The (Nᵢ–As_Si) defect complex in Si (charge 0, Cs symmetry, local vibrational mode: the highest of 3) was studied in HSE06 at r2SCAN's lattice, where its harmonic vibrational frequency (64-site supercell, single k-point) equals 1026 cm^-1.